Calculated properties

[r²SCAN + Landauer transport] the Σ3 (771)/(113)[1-10] asymmetric tilt grain boundary in fcc Cu (remark: this method missed its lab check): resistance-area product = 0.0963 fΩ m², mean electron reflection probability for incidence from the (771) grain = 11.3 %, mean electron reflection probability for incidence from the (113) grain = 8.63 %, Landauer–Büttiker conductance per unit area = 1.037 ×10¹⁵ S/m²
[r²SCAN + Landauer transport] the asymmetric 45.0° grain boundary (4 -4 1)/(-1 -14 10) (Σ99) in fcc Rh (remark: this method missed its lab check): resistance-area product = 0.472 fΩ m², mean electron reflection probability for incidence from the (4 4̄ 1) grain = 51.8 %, mean electron reflection probability for incidence from the (1̄ 1̄4 10) grain = 52.6 %, Landauer–Büttiker conductance per unit area = 1.107 ×10¹⁵ S/m²
[LAK + Landauer transport] Σ3 CSL asymmetric tilt boundary in bcc Mo (GB planes (778̄) and (1̄1̄4), rotation axis [11̄0]) (remark: the same calculation in r2SCAN missed its lab check): resistance-area product = 0.737 fΩ m², mean electron reflection probability for incidence from the (778̄) grain = 45.8 %, mean electron reflection probability for incidence from the (1̄1̄4) grain = 46.9 %, Landauer–Büttiker conductance per unit area = 0.6294 ×10¹⁵ S/m²